| Formula | Space group | System | Functional | Remark | Result |
|---|---|---|---|---|---|
| MoGe2C3 | P3m1 | - | DFT (PBEsol) | - | DOS within ~0.2 eV of E_F 0.212 states/eV per atom; G_H 107.8 GPa; E_Hill 273.3 GPa; elastic tensor component C11 364.9 GPa; elastic tensor component C12 120.6 GPa; elastic tensor component C13 94.82 GPa |
| RuMn2Si | Pmmm, no. 47 | - | DFT (PBEsol) | doubtful | DOS within ~0.2 eV of E_F 0.596 states/eV per atom; Fermi velocity averaged over the Fermi surface 2.393 10⁵ m/s; spin polarization near E_F 88.51 %; G_H 134.9 GPa; E_Hill 340.8 GPa; maximum site-projected spin moment 2.725 μ_B |
| SnGaSb | P-3m1, no. 164 | uniaxial strain ε = -3% along [1-100] | LAK | - | DOS within ~0.2 eV of E_F 0.015 states/eV per atom |
| NbVMn2 | Fm-3m | on the lattice of NbVMo2 | r²SCAN+rVV10 | doubtful: the run may have ended in a false, metastable or unconverged electronic or spin state | DOS within ~0.2 eV of E_F 1.789 states/eV per atom; Fermi velocity averaged over the Fermi surface 1.790 10⁵ m/s; spin polarization near E_F 15.04 %; maximum site-projected spin moment 3.347 μ_B |
| PdCuAs | P4/nmm, no. 129 | - | r2SCAN meta-GGA | - | DOS within ~0.2 eV of E_F 0.460 states/eV per atom; direction-averaged Drude plasma frequency 6.864 eV; Drude ħω_p (ab-plane component) 7.312 eV; ħω_p,c 5.864 eV; direction-averaged ρλ 8.441 10⁻¹⁶ Ω m²; ab-plane ρ × λ 7.520 10⁻¹⁶ Ω m² |
| CdScLaMg | F-43m, no. 216 | uniaxial strain ε = +2% along [100] | LDA+SOC | - | DOS within ~0.2 eV of E_F 1.282 states/eV per atom; Fermi velocity averaged over the Fermi surface 2.239 10⁵ m/s |
| Ni2Mo | P6/mmm, no. 191 | - | rMS-RPBEl | - | DOS within ~0.2 eV of E_F 0.810 states/eV per atom; Fermi velocity averaged over the Fermi surface 4.316 10⁵ m/s |
| PtRu3La2 | R-3m, no. 166 | - | r2SCAN meta-GGA | - | DOS within ~0.2 eV of E_F 0.607 states/eV per atom |
| La3Ag2Al | P-3m1 | - | GAM | - | DOS within ~0.2 eV of E_F 1.205 states/eV per atom |
| V2GeSi3 | Amm2, no. 38 | - | DFT-LDA | - | DOS within ~0.2 eV of E_F 0.423 states/eV per atom |
| Au2ZrHf | P4mm, no. 99 | - | LAK | - | DOS within ~0.2 eV of E_F 0.483 states/eV per atom; Fermi velocity averaged over the Fermi surface 4.775 10⁵ m/s |
| W2Si | P-3m1, no. 164 | - | HISS+SOC | - | DOS within ~0.2 eV of E_F 0.481 states/eV per atom; Fermi velocity averaged over the Fermi surface 7.106 10⁵ m/s |